We ran transition-state theory on RPBE with PBEsol's prefactor on an Rh self-adatom at a close-packed step on Rh(100) (remark: the same calculation in r2SCAN+rVV10 missed its lab check on barriers; the prefactor is assumed, and may be tenfold off) and found that its kex,down per path (T = 25 °C) is 1.6e-05 s⁻¹, its kex,down per path (T = 100 °C) is 0.046 s⁻¹, its kex,down per path (T = 250 °C) is 410 s⁻¹ and its kex,down per path (T = 400 °C) is 62000 s⁻¹.